Computed values

formula & space group & method & remark & enthalpy of mixing ΔH$_{mix}$ from the Fm$\bar{3}$m end members Na$_6$CdBr$_8$ and Li$_6$CdBr$_8$ [meV per atom] \\
\hline
sodium lithium cadmium bromide Na$_3$Li$_3$CdBr$_8$ & C2/m & PBE+D3(BJ) & doubtful: it includes the strain energy of another functional's geometry & 17.78 \\